{"formula": "amorphous 2:1:3 indium-gallium-zinc oxide", "case": "O atom (bonded to 2 In and 1 Ga; 2.81 Å from the defect) at an O vacancy holding one H (charge +1; as H on metal; the missing O was bonded to 2 In and 2 Zn; nearest metals Zn at 2.0 Å, In at 2.3 Å, In at 2.3 Å, Zn at 3.0 Å and Zn at 3.1 Å)", "xc": "HSE06 on r2SCAN geometries", "remark": "such values missed their lab check; a learned potential made the glass", "¹⁷O C_Q [MHz]": 3.99}
{"formula": "amorphous 4:2:3 indium-gallium-zinc oxide", "case": "O atom (bonded to 3 In and 1 Zn; to 3 In without the defect; 3.03 Å from the defect) at an O vacancy with one H 3.7 Å away (charge -1; as H on metal; the missing O was bonded to 1 In, 1 Ga and 2 Zn; the metals nearest to the vacant site are Zn at 1.6 Å, In at 2.0 Å, In at 2.2 Å, Zn at 2.3 Å and Ga at 3.0 Å)", "xc": "r2SCAN", "remark": "such values missed their lab check; a learned potential made the glass; it may ionize in a larger cell; metals trap two of the electrons, and in HSE06 such forms are almost never as stable as charge +1", "¹⁷O C_Q [MHz]": 3.64, "ηQ": 0.60}
{"formula": "amorphous indium-gallium oxide (2:1 In:Ga)", "case": "O atom (bonded to 3 In and 1 Ga at 1.87 to 2.43 Å), non-defective cell, melt-quench realization 8", "xc": "LAK on r2SCAN geometries", "remark": "such values missed their lab check; a learned potential made the glass", "¹⁷O C_Q [MHz]": -2.88}
{"formula": "amorphous indium-gallium oxide (1:5 In:Ga)", "case": "O atom (bonded to 3 Ga; 2.72 Å from the defect) at an O vacancy with one H 2.9 Å away (charge -1; as H on metal; the missing O was bonded to 4 Ga; the metals nearest to the vacant site are Ga at 1.4 Å, Ga at 1.5 Å, Ga at 2.4 Å, Ga at 3.5 Å and Ga at 3.8 Å)", "xc": "r2SCAN", "remark": "such values missed their lab check; a learned potential made the glass; metals trap two of the electrons, and in HSE06 such forms are almost never as stable as charge +1", "¹⁷O C_Q [MHz]": 5.94, "ηQ": 0.35}